We ran r²SCAN+rVV10 on body-centered cubic K(100) on top of cubic LaPt₂(100), fit 2 and found that its separation work is 1.13 J m-2, its shortest interatomic distance across the interface is 3.38 Å and its Φ(K) − Φ(LaPt₂) is -1.75 eV. We ran r²SCAN+rVV10 on cubic TiN(100) on top of cubic ScN(100) (remark: this method failed a lab check: work of separation) and found that its separation work is 1.06 J m-2. When cubic ZrO₂(110) on top of rhombohedral NaTmS₂(101̄4) is calculated with r²SCAN+rVV10, the separation work is 0.895 J m-2, the shortest interatomic distance across the interface is 2.22 Å and the interface dipole Δ is -0.860 eV. When γ-Sr₂GeSe₄(100) on top of rhombohedral Sb₂Te₃(0001) is calculated with r²SCAN+rVV10, the separation work is 0.297 J m-2, the shortest interatomic distance across the interface is 3.25 Å and the interface dipole Δ is -0.361 eV. When rhombohedral CuRhO₂(011̄2) on top of defect chalcopyrite ZnAl₂Te₄(100) is calculated with r²SCAN+rVV10, the separation work is 0.782 J m-2, the shortest interatomic distance across the interface is 1.80 Å and the interface dipole Δ is -0.670 eV. We ran r²SCAN+rVV10 on MgCu2-type YPt₂(100) on top of cubic RuS₂(100) (remark: this method failed a lab check: work of separation) and found that its separation work is 2.48 J m-2. We ran r²SCAN+rVV10 on Pnma BaSi2O5(100) on P63/mmc WSe2(0001) and found that its separation work is 0.267 J m-2, its shortest interatomic distance across the interface is 3.47 Å and its interface dipole Δ is -0.204 eV. When tetragonal Ba₂OTe(001) on top of cubic CdSe(110) is calculated with r²SCAN+rVV10, the separation work is 0.356 J m-2, the shortest interatomic distance across the interface is 2.89 Å and the interface dipole Δ is -1.53 eV. We ran r²SCAN+rVV10 on cubic SrTiO₃(110) on top of cubic MgAl₂O₄(110) and found that its separation work is 2.72 J m-2, its shortest interatomic distance across the interface is 1.81 Å and its interface dipole Δ is -0.314 eV. When orthorhombic Ba₂PdF₆(100) on top of cubic InP(100) is calculated with r²SCAN+rVV10, the separation work is 0.978 J m-2, the shortest interatomic distance across the interface is 2.20 Å and the interface dipole Δ is -1.03 eV. We ran r²SCAN+rVV10 on F-43m BeS(100) on P42/nmc Zn3P2(001) and found that its separation work is 1.02 J m-2, its shortest interatomic distance across the interface is 2.04 Å and its interface dipole Δ is 1.63 eV. We ran r²SCAN+rVV10 on tetragonal PtS(110) on top of orthorhombic Cu₂CdGeS₄(010), fit 2 and found that its separation work is 0.556 J m-2, its shortest interatomic distance across the interface is 2.20 Å and its interface dipole Δ is 1.01 eV. We ran r²SCAN+rVV10 on tetragonal Pd₄S(100) on top of cubic CaO(100) (remark: this method failed a lab check: work of separation) and found that its separation work is 1.43 J m-2. We ran r²SCAN+rVV10 on cubic SrHg(110) on top of cubic LaMg(110) and found that its separation work is 1.69 J m-2, its shortest interatomic distance across the interface is 3.26 Å and its Φ(SrHg) − Φ(LaMg) is -0.382 eV. When Fm-3m RbH(100) on I-42d CdSnP2(110), fit 3 is calculated with r²SCAN+rVV10, the separation work is 0.511 J m-2, the shortest interatomic distance across the interface is 1.77 Å and the interface dipole Δ is -1.86 eV. We ran r²SCAN+rVV10 on trigonal Ta₂C(0001) on top of rhombohedral B₆P(0001), fit 2 (remark: this method failed a lab check: work of separation) and found that its separation work is 5.55 J m-2. When scheelite ZrGeO₄(001) on top of tetragonal AgYTe₂(100), fit 2 is calculated with r²SCAN+rVV10, the separation work is 0.162 J m-2, the shortest interatomic distance across the interface is 3.15 Å and the interface dipole Δ is 0.0610 eV. When Pnma Ni2Si(101) on Fm-3m Cu(111), fit 3 is calculated with r²SCAN+rVV10, the separation work is 3.46 J m-2, the shortest interatomic distance across the interface is 2.26 Å and the Φ(Ni₂Si) − Φ(Cu) is -0.0340 eV. When P63/mmc Zr2N2S(0001) on I41/amd TaBO4(100) is calculated with r²SCAN+rVV10, the separation work is 1.01 J m-2, the shortest interatomic distance across the interface is 2.05 Å and the interface dipole Δ is -0.736 eV. When P-62m CaAgAs(10-10) on Pm-3m BaSnO3(100) is calculated with r²SCAN+rVV10, the separation work is 2.17 J m-2, the shortest interatomic distance across the interface is 2.30 Å and the interface dipole Δ is -1.13 eV. We ran r²SCAN+rVV10 on body-centered cubic Na(110) on top of cubic FeRh(110), fit 3 and found that its separation work is 1.46 J m-2, its shortest interatomic distance across the interface is 2.76 Å and its Φ(Na) − Φ(FeRh) is -2.00 eV. We ran r²SCAN+rVV10 on rhombohedral RbTbS₂(101̄4) on top of rhombohedral CaPtF₆(011̄2) and found that its separation work is 0.775 J m-2, its shortest interatomic distance across the interface is 2.26 Å and its interface dipole Δ is -1.08 eV. When hexagonal Ti(101̄1) on top of zircon-type ThSiO₄(110) is calculated with r²SCAN+rVV10 (remark: this method failed a lab check: work of separation), the separation work is 1.90 J m-2. We ran r²SCAN+rVV10 on I41/amd Sn(101) on Pm-3m YAg(111), fit 4 and found that its separation work is 2.21 J m-2, its shortest interatomic distance across the interface is 2.88 Å and its Φ(Sn) − Φ(YAg) is 1.41 eV. We ran r²SCAN+rVV10 on cubic BAs(110) on top of hexagonal CdSe(112̄0) and found that its separation work is 0.587 J m-2, its shortest interatomic distance across the interface is 2.03 Å and its interface dipole Δ is -0.222 eV. We ran r²SCAN+rVV10 on orthorhombic K₂Se₃(010) on top of tetragonal Ga₂AsP(001) [zincblende (100)] and found that its separation work is 0.739 J m-2, its shortest interatomic distance across the interface is 2.30 Å and its interface dipole Δ is -0.531 eV. We ran r²SCAN+rVV10 on tetragonal MoSi₂(101) on top of hexagonal InN(101̄0) (remark: this method failed a lab check: work of separation) and found that its separation work is 2.34 J m-2. We ran r²SCAN+rVV10 on MgAgAs-type HoAuSn(110) on top of cubic Si(110) and found that its separation work is 2.22 J m-2, its shortest interatomic distance across the interface is 2.47 Å and its interface dipole Δ is -1.09 eV. We ran r²SCAN+rVV10 on I4/mcm Ta2Si(101) on Fm-3m Cu(111), fit 3 and found that its separation work is 3.45 J m-2, its shortest interatomic distance across the interface is 2.30 Å and its Φ(Ta₂Si) − Φ(Cu) is -0.881 eV. We ran r²SCAN+rVV10 on orthorhombic perovskite BaPbO₃(121) on top of cubic ZrO₂(110) and found that its separation work is 2.14 J m-2, its shortest interatomic distance across the interface is 1.98 Å and its interface dipole Δ is 0.643 eV. When orthorhombic CaH₂(001) on top of B3 AlSb(110) is calculated with r²SCAN+rVV10, the separation work is 0.966 J m-2, the shortest interatomic distance across the interface is 1.72 Å and the interface dipole Δ is -2.10 eV. When the Ca(001)–rock salt-type NaCl(110) interface is calculated with r²SCAN+rVV10 (remark: this method failed a lab check: a work of adhesion's change between two substrates), the ideal work of separation (W_sep) is 0.450 J m-2, the adhesion energy Wad (capped at twice the metal's surface energy) is 0.451 J m-2 and the contact angle θ is 100 degrees.